{"compound": "interstitial Pb impurity in carbon-doped silicon oxide (SiCOH) with 2 CH3 per 3 Si", "system": "in the +2 charge state, mean over the most stable site of each cell", "method": "r2SCAN meta-GGA", "remark": "this method missed its lab check; the glass is a bond-switching model", "d_min(Pb–X), X = any neighbouring atom [Å]": 2.46}
{"compound": "O interstitial in amorphous In-Ga-Zn-O (In:Ga:Zn = 3:2:1)", "system": "peroxide site, bond lengths at q = 0: O(1)–Ga 1.86 Å, O(1)–In 2.18 Å, O(2)–Ga 2.16 Å, O(2)–In 2.17 Å", "method": "HSE06 (relaxed in HSE06)", "remark": "a learned potential made the glass; not checked against measurements, and a related check on crystals missed; the RPA puts such levels lower in energy; one site in one model", "E_c − ε(0/2−) [eV]": 0.60}